Crystal & Symmetry & Case & Method & Remark & Result \\
\hline
monoclinic TcKO$_3$ & P2$_1$/m, no. 11 & - & r2SCAN meta-GGA & doubtful: it includes the strain energy of another functional's geometry & enthalpy of formation -1.81 eV per atom \\
tetragonal Pd$_4$RhCa$_5$ & P4/mmm, no. 123 & (110) surface plane, 5.0 Å film & MVS & - & DOS near E$_F$ (about ±0.2 eV) 0.429 states/eV per atom \\
tetragonal Ga$_2$ZnMn$_5$ & I4/mmm, no. 139 & (100) surface plane, 9.4 Å film & r2SCAN meta-GGA & doubtful & surface energy 1.33 J m⁻² \\
cubic BiGa$_4$In & F$\bar{4}$3m, no. 216 & point defect Tl$_{\mathrm{Ga}}$, 6.25% Tl & DFT (PBEsol) & - & a-axis length 8.124 Å; average distance from the impurity site to the 6 nearest atoms 3.093 Å; relative change in volume per atom 3.728 % \\
tetragonal Mo$_4$Nb & I4/m, no. 87 & (100) surface plane, 10.6 Å film & r2SCAN+rVV10 & - & DOS near E$_F$ (about ±0.2 eV) 0.863 states/eV per atom \\
cubic WTa$_6$Ti & Pm$\bar{3}$, no. 200 & point defect Mo$_{\mathrm{W}}$, 1 in 4 & r2SCAN+SOC & - & DOS near E$_F$ (about ±0.4 eV) 0.932 states/eV per atom \\
monoclinic V$_5$Se$_2$S$_2$ & C2/m, no. 12 & (001) surface plane, 12.9 Å film & DFT (PBEsol) & - & surface energy 0.87 J m⁻² \\
trigonal Al$_6$Cu$_3$Mn & P3m1, no. 156 & point defect Ni$_{\mathrm{Al}}$ (site 3 of 6), 1 in 24 & r2SCAN meta-GGA & - & DOS near E$_F$ (about ±0.4 eV) 0.309 states/eV per atom; DOS spin polarization near E$_F$ -34.33 %; net spin magnetic moment per cell 9.289 μB; maximum spin magnetic moment on a single atom 2.785 μB \\
orthorhombic Al$_2$InSc$_2$N$_5$ & Imm2, no. 44 & point defect Va$_{\mathrm{Al}}^{0}$ (site 2 of 2), 50-atom cell & r2SCAN+D3(BJ)-ATM & doubtful: the moment doesn't fit the electron count, so bands are partly filled on this k-mesh & net spin magnetic moment per cell 2.846 μB; maximum spin magnetic moment on a single atom 0.508 μB \\
monoclinic Sc$_3$Te$_2$Se$_2$ & C2/m, no. 12 & - & DFT (PBEsol) & - & volume per atom 24.2 Å³ per atom \\
IrB & - & (100) film, about 8 Å thick, with Pt for the outermost Ir & DFT (PBEsol) & - & DOS near E$_F$ (about ±0.2 eV) 0.358 states/eV per atom \\
AuSn3Te4 & R3m, No. 160 & neutral antisite Te on the Sn sublattice (site 1 of 3), periodic cell with 32 atoms & r2SCAN meta-GGA & - & average outward displacement of the defect's nearest neighbors 0.016 Å; maximum atomic displacement in the host lattice 0.184 Å \\